First-principles data

CuAu-ordered GaAlAs2, Ta at the Al position, atomically ordered alloy by DD-RSH-CAM => closest tantalum–arsenic distance, charge state +2 2.48 Å, displacement of Ta from the lattice site in charge state +2 0.03 Å, closest tantalum–arsenic distance, charge state +1 2.50 Å, displacement of Ta from the lattice site in charge state +1 0.03 Å, closest tantalum–arsenic distance, charge state 0 2.52 Å, displacement of Ta from the lattice site in charge state 0 0.01 Å